First-principles data

(0001) face of beta-Si₃N₄ bearing 6.0 OH and 6.0 NH species per square nanometre, C atom (in C12H33N4Zr; bonded to 3 H and N; C-N 1.44 Å; one of 3 alike) of reacted Zr(NEtMe)4 (turned into C12H33N4Zr (with H from the slab, on O)), adsorbate coverage of 0.67 per nm² by r²SCAN ΔSCF on r²SCAN+rVV10 geometries (remark: its lab check passed, but had no case like this; the surface is metastable, as it has a lower form; other products may be lower) -> C 1s BE (vs. E_vac of the adsorbate-free surface, one-point calibration to experiment) 290.72 eV
gold (space group Fm-3m), Na_Au center by r2SCAN -> Bader charge on Na 0.80 e, local magnetic moment on Na 0 Bohr magnetons, defect relaxation volume 0.9 Å3, closest Na-Au contact 2.92 Å
gas-phase ligand exchange between BBr₃ and GeH₄ to form BHBr₂ and GeH₃Br by transition-state theory with Eckart tunneling on PBE0-D3(BJ)//ωB97X-D3(BJ) (remark: not checked against measurements) -> log10 k at 100 °C (high-pressure limit, k in cm³ molecule⁻¹ s⁻¹) -24.3, log10 k at 200 °C (high-pressure limit, k in cm³ molecule⁻¹ s⁻¹) -22.0, log10 k at 300 °C (high-pressure limit, k in cm³ molecule⁻¹ s⁻¹) -20.4, log10 k at 400 °C (high-pressure limit, k in cm³ molecule⁻¹ s⁻¹) -19.3
magnesia (space group Fm-3m), (B_Mg + v_O) complex, charge +2, spin 1/2, about Cs symmetry, nucleus: Mg with 5 O at 2.03 to 2.21 Å, 3.05 Å from the atom with the most spin, mean of 2 alike by r²SCAN on HSE06 geometries (remark: the isotropic part lacks core polarization) -> isotropic hyperfine constant a(²⁵Mg) -17.0 MHz, axial component b of the ²⁵Mg hyperfine tensor (A_∥ = A_iso + 2b) -1.77 MHz
wurtzite GaN co-doped with Li (8.33% of cation sites) and Si (16.7% of cation sites), no applied stress, one quasirandom Ga₃₆Si₈Li₄N₄₈ supercell, single-domain homogeneous reversal by way of the h-BN-type structure by PBEsol (remark: the same calculation in r2SCAN+rVV10 missed its lab check; real films switch at far lower fields) -> forward intrinsic coercive field (maximum-slope estimate from the switching path) 45.1 MV/cm, homogeneous-switching coercive field from the path's steepest slope, backward 44.5 MV/cm
amorphous InGaZnO_x (In/Ga/Zn molar ratio 5/1/3), O atom (bonded to 2 In and 2 Zn; 3.46 Å from the defect) at an O vacancy holding one H (charge -1; as H on metal; the missing O was bonded to 4 In; nearest metals In at 1.7 Å, In at 1.8 Å, In at 2.2 Å, In at 2.4 Å and Zn at 3.2 Å) by HSE06 on r²SCAN geometries (remark: such values missed their lab check; a learned potential made the glass; it may ionize in a larger cell; metals trap two of the electrons, and in HSE06 such forms are almost never as stable as charge +1; the sign means little, as η is near 1) -> NQCC C_Q for ¹⁷O -1.81 MHz
gaseous SiCl3(iPr-amd)⁻, doublet, anion of: trichloro(N,N'-diisopropylacetamidinato)silane by ωB97X-D3(BJ) -> stockholder (Hirshfeld) charge on Si 0.35 e, minimum Hirshfeld atomic charge q(Cl) -0.26 e, maximum Hirshfeld atomic charge q_max(Cl) -0.22 e, Hirshfeld charge on the N,N'-di-iso-propylacetamidinate -0.62 e, spin population (Hirshfeld) of the silicon atom 0.06, Hirshfeld spin on each Cl 0.01
atomic Cl on the TiN(100) surface, Cl coverage 1.4 atoms/nm², lowest-energy site by BEEF-vdW on rescaled rev-vdW-DF2 geometries (remark: the same calculation in rev-vdW-DF2 missed its lab check on pure metals) -> energy of HCl(g) → adsorbed Cl + ½ H₂(g), negative if exothermic -1.53 eV
bare La₂O₃(0001) in its hexagonal phase, band of the Mo-Cl stretch of Cl bonded to Mo (mixed with the La-O stretch of O bonded to La and Mo; one mode per cell) at the reacting site after the step MoO2Cl2 → MoO2Cl* + Cl*, cell area 1.2 nm² by PBEsol (remark: not checked against measurements; the product may have lower forms; rough, from few k-points) -> infrared band strength per cell, summed over the two in-plane axes 0.0 km/mol
aqueous Sn-O scission with H₂O₂ as the etching species (no O-O cleavage, Sn(OH)₂F-OSn(OH)₃ cluster for SnO₂), with 3 extra explicit water molecules and 1 M etchant, route where the new group first attaches to the metal by ωB97M-V/SMD//B3LYP-D4 (remark: this method missed its lab check; the change with temperature is unreliable; the metal has fewer neighbors than in many solids, so may react far more easily than its film; the metal may hold too few waters; ωB97M-V's barriers on metals are below measured ones; forms with a further bridge, which can be much lower, were left out) -> Gibbs free energy barrier at 80 °C (largest rise from the reactants or any preceding minimum) 50.8 kJ/mol, lg(k/s⁻¹) per bond from Eyring theory at 80 °C and c(etchant) = 1 mol/L 5.3
polar Pca2₁ HfO₂ containing Y on 6.25% of cation sites together with compensating O-site vacancies on 1.56% of O sites, (001) film under -1% biaxial strain, one quasirandom Hf₃₀Y₂O₆₃ supercell, lowest of the unconstrained polarization-reversal paths found, 32 f.u. reversed by LDA (remark: not checked against measurements; the path passes a structure below both polar states) -> switching barrier E_b 33.3 meV per formula unit
polar Pca2₁ Hf₀.₅Zr₀.₅O₂ containing Mg on 6.25% of cation sites together with compensating O-site vacancies on 3.12% of O sites, (111) thin film, in-plane biaxial strain -2%, one Hf₁₅Zr₁₅Mg₂O₆₂ quasirandom supercell, homogeneous ferroelectric switching along the Pbcm path in which O²⁻ penetrates the cation planes by LDA (remark: the same calculation in r2SCAN+rVV10 missed its lab check; real films switch at far lower fields) -> forward intrinsic coercive field (maximum-slope estimate from the switching path) 22.4 MV/cm, homogeneous-switching coercive field from the path's steepest slope, backward 16.2 MV/cm
clean Rh(111), ordered monolayer of the phosphonic acid C8H19O3P (R-PO(OH)2 → RPO3H* + ½ H2, R = octyl) by BEEF-vdW on rev-vdW-DF2 geometries (remark: this kind of calculation missed its lab check) -> grafting density giving the lowest per-molecule energy (of 3.22, 4.02 and 4.6) 3.22 molecules/nm²
amorphous InGaZnO_x (In/Ga/Zn molar ratio 2/3/1), In atom (neighbours O at 2.06, 2.07, 2.09 and 2.09 Å; H at 1.86 Å; nearest metal Ga at 3.21 Å; 1.86 Å from the defect) at interstitial H (charge -1; as H on metal; nearest metals In at 1.9 Å, In at 2.0 Å, Ga at 2.7 Å, In at 3.1 Å and Zn at 3.2 Å) by r2SCAN (remark: such values missed their lab check, which had only other elements; a learned potential made the glass; usually not the lowest form at this charge; includes a lasting rearrangement of the glass) -> QCC C_Q for In-115 250 MHz, quadrupolar asymmetry parameter η_Q 0.55
rhombohedral lanthanum aluminum oxide, Pt_La center, best-case growth conditions for incorporation, μ_Pt = 0 eV and μ_La = -8.13 eV with the elemental standard states as zero by r²SCAN with HSE06 band edges (remark: not checked against measurements) -> formation energy at the VBM for charge state +3 0.19 eV, formation energy at the VBM for charge state +2 1.08 eV, formation energy at the VBM for charge state +1 1.60 eV, formation energy at the VBM for charge state 0 3.07 eV, formation energy at the VBM for charge state -1 5.68 eV, formation energy at the VBM for charge state -2 8.96 eV
4H-silicon carbide, (Al_Si + v_C) complex, 4H polytype, charge -1, on the C site with 4 Si at 1.88 to 1.90 Å and the Si site with 4 C at 1.88 to 1.89 Å, atom: Si with 3 C at 1.88 to 1.94 Å, 1.9 Å from the defect by HSE06 ΔSCF on r²SCAN geometries (remark: such values missed their lab check; the ground state's spin is unsure; the frozen core may make Si's shifts 10 to 20% too large) -> Si 2p core-level shift relative to the same site in the perfect crystal -1.50 eV, Si 2p BE shift referenced to the mean over Si sites in the pristine host -1.48 eV
h-BN-like ZnO with 4.17% Si and 4.17% compensating vacancies on the cation sublattice, constrained to be planar, zero external stress, random alloy modelled by one Zn₄₄Si₂O₄₈ SQS by r2SCAN (remark: not checked against measurements) -> lattice parameter a 3.401 Å, lattice constant c 4.458 Å
Si(100)-(2×1), with one H on each dimer atom, reaction Si-H* + Cu(acac)2 → Si-Cu(acac)* + Hacac (ligand exchange on a hydrogen-ended surface), 1.18 nm² cell by RPBE//r²SCAN+rVV10 (remark: not checked against measurements; crowded by its periodic images) -> forward reaction barrier from the adsorbed state 1.40 eV, ΔE_TS with reactants at infinite separation as reference 1.86 eV, activation energy of the reverse reaction starting from the adsorbed products 1.19 eV, maximum uphill energy along the full pathway through desorption, from any state to any later one 1.86 eV
aluminum arsenide (space group F-43m), Al primary knock-on atom (PKA), PKA bonded to 4 As, 144-atom supercell, T = 0 K, recoil about 3° off [-1-1-1] and 68° from the direction to a bonded neighbor, impact parameter 2.1 Å with the As atom 4.2 Å ahead, single trajectory at a PKA energy of 9.09 eV by r2SCAN (remark: not checked against measurements) -> trajectory's peak potential energy above that of the defect-free crystal 7.99 eV
silicon dangling bond backed by two Si and one Ge near the interface of SiO₂ on Si₀.₇₅Ge₀.₂₅(110) biaxially strained to Si, 0.8 Å into the Si0.75Ge0.25 from interface 2, total charge +1, reaction: Si-H + H in a bond of the channel → bare Si + H2 by HISS (remark: one path at one site in one model; an end point may not be fully relaxed; more than one step, with one saddle converged; the path dips below its end; the same calculation in HSE06 missed its lab check) -> activation energy for the reverse reaction, E_a,r 0.50 eV
amorphous In-Ga-O with In:Ga = 1:1, O atom (bonded to 3 In; 3.92 Å from the defect) at interstitial H (charge -1; as a hydroxyl; nearest metals Ga at 2.5 Å, In at 2.5 Å, In at 2.7 Å, In at 2.7 Å and In at 2.8 Å) by LAK on r²SCAN geometries (remark: such values missed their lab check; a learned potential made the glass; it may ionize in a larger cell; metals trap two of the electrons, and in HSE06 such forms are almost never as stable as charge +1; includes a lasting rearrangement of the glass) -> NQCC C_Q for ¹⁷O 6.46 MHz
OH-terminated α-cristobalite SiO₂(101) with 4.9 single Si-OH groups per nm², band of the Si-O stretch of OH bonded to Si (mixed with the motion of the slab's own bonds; bend of OH bonded to Hf and Si; 6 modes per cell) at the reacting site after the step O-H* + Hf(OiPr)4 → O-Hf(OiPr)3* + iPrOH, cell area 1.6 nm² by r²SCAN+rVV10 (remark: the product may have lower forms) -> mean bond length ⟨r⟩ of the stretching bonds 1.619 Å, Cartesian spring constant between the bonded atoms along the internuclear axis 27.8 eV/Å², contribution of the assigned motion to the band 49 %
Re at the Σ5 (210)[001] symmetric tilt grain boundary in bcc W, one solute atom per 0.90 nm² by RPBE (remark: the same calculation in r2SCAN missed its lab check) -> impurity segregation energy from substitutional solution in bulk tungsten, energetically most favourable site (negative if bound) -0.56 eV
amorphous InGaZnO_x (In/Ga/Zn molar ratio 3/2/1), Ga atom (bonded to 5 O; to 4 O without the defect; 2.33 Å from the defect) at interstitial H (charge -1; as a hydroxyl; nearest metals Ga at 2.3 Å, Ga at 2.5 Å, In at 2.6 Å, In at 3.1 Å and In at 3.2 Å) by r2SCAN (remark: not checked against measurements; a learned potential made the glass; metals trap two of the electrons, and in HSE06 such forms are almost never as stable as charge +1; includes a lasting rearrangement of the glass; without the cell's charged background, about 0.2 eV higher per unit of positive charge; with the core hole its sign may differ) -> Ga 1s binding energy shift in the initial-state approximation, relative to the Ga mean in the pristine film -0.31 eV, initial-state Ga 1s core-level shift (CLS) from the same atom's binding energy in the pristine structure -0.47 eV
aqueous species V(C₂H₅O₇P₂)(OH)(H₂O)₃⁻, octahedral, triplet, ligand bound by 2 phosphoryl O, protonated at alcohol O and phosphoryl O; ligand, in any protonation state: 1-hydroxyethane-1,1-diphosphonate by ωB97M-V/SMD//B3LYP-D4 with 12 explicit outer waters -> net IAO charge on the outer-sphere waters -0.16 e
Al₂O₃ (amorphous, 7.2 surface OH per nm²), O atom (bonded to C and Hf, and to Al of the surface) of intact adsorbed Hf(MeCp)2Me(OMe), adsorbate coverage of 0.45 per nm² by r²SCAN+rVV10 (remark: one small patch, and a learned potential made the glass; the surface is metastable, as it has a lower form; a bond of the surface opens) -> bond length d(O-C) 1.41 Å, bond length d(O-Hf) 2.22 Å, oxygen–aluminum bond distance to the surface 1.87 Å, z coordinate relative to the highest non-hydrogen atom of the slab without adsorbate 0.7 Å
Al(CH3CH(CH2)CH3)2(acac) adsorbed on Al/Cu-terminated η2-CuAl(001) (axes b < c < a), acac: acetylacetonate by r²SCAN+rVV10//rev-vdW-DF2 (remark: the same calculation in rev-vdW-DF2 missed its lab check) -> adsorption energy E_ads (negative = bound) -2.58 eV, formation energy relative to Al(s), CH₄(g), H₂O(g) and H₂(g) 7.19 eV
cubic gallium(III) phosphide, Hfᵢ center, lowest-energy structure on the migration pathway by r2SCAN (remark: not checked against measurements) -> relaxation volume (charge state +4, electron reservoir at the VBM) 35.8 Å3, relaxation volume in charge state +4 with the Fermi level at the conduction band minimum 23.5 Å3
Ge(100)-(2×1), with one OH and one H on each dimer, and every OH on the same side of the row, after replacing 1.6 OH per nm² by Cl, 1.28 nm² cell by r²SCAN+rVV10 -> number of severed backbonds in the slab cell 0
gaseous CrO(OH)(OtBu), name: (tert-butoxo)(hydroxo)oxochromium by ωB97M-V//ωB97X-D3(BJ) (remark: not checked against measurements) -> adiabatic ionization energy 8.67 eV
the reaction Co(acac)3* → Co(acac)2* + acac* on Co/Si-terminated CoSi(100) precovered with 14.1 Si per nm², 1.56 nm² cell, acac: acetylacetonate by harmonic transition-state theory on optB88-vdW//rev-vdW-DF2 (remark: the same calculation in rev-vdW-DF2 missed its lab check on clean surfaces' barriers; may be too fast, as any rise to the separated fragments isn't counted) -> log10 of the reaction probability per gas-surface collision at 300 °C 0.0
cubic yttrium(III) oxide, (N_O + N_O) complex, lowest-energy configuration for each charge state by DD-r²SCAN (remark: the supercell may bias an open shell's anisotropy; not checked against measurements) -> lowest principal value of the force dipole tensor at defect charge q = +3, Fermi level at the top of the valence band (positive when it dilates the crystal) 7.0 eV, intermediate principal value of the force dipole tensor (elastic dipole, positive for dilation of the crystal) in the +3 charge state, E_F at the valence band top 12.4 eV, largest principal value of the elastic dipole tensor in charge state +3 with the Fermi level at the VBM (positive for lattice expansion) 15.9 eV